DFT results

HfP<sub>2</sub>S<sub>6</sub> (R3) was studied in r2SCAN and r2SCAN+rVV10, where its maximum polar-mode LO frequency ω<sub>LO</sub> equals 606 cm⁻¹. Within r²SCAN, Al<sub>2</sub>Pd (Fm-3m) is found to have a Δ<sub>SC</sub> of 0.061 meV, a λ<sub>L</sub> of 28 nm, a coherence length of 2800 nm, a phonon-enhanced Sommerfeld coefficient of 3.7 mJ/(K² mol of formula units), a DOS at E<sub>F</sub> summed over both spin channels of 0.37 per eV per atom and a ħω_p of 8.5 eV. Electrons in GeO<sub>2</sub> (C2) was studied in HSE06 + spin-orbit coupling, where its maximum S²σ/τ at room temperature equals 2.9 ×10¹⁰ W/(m K² s), its maximum S²σ/τ at 600 K equals 8.0 ×10¹⁰ W/(m K² s) and its maximum S²σ/τ at 900 K equals 14 ×10¹⁰ W/(m K² s). NaKGeO<sub>3</sub> (Pna2<sub>1</sub>) was studied in r²SCAN (remark: signs depend on the cell's orientation), where its ionic contribution to the Pockels coefficient r<sub>23</sub> equals -1.00 pm/V, its ionic contribution to the Pockels coefficient r<sub>33</sub> equals -0.92 pm/V, its ionic contribution to the Pockels coefficient r<sub>13</sub> equals -0.64 pm/V, its ionic contribution to the Pockels coefficient r<sub>42</sub> equals -0.32 pm/V and its ionic contribution to the Pockels coefficient r<sub>51</sub> equals 0.37 pm/V.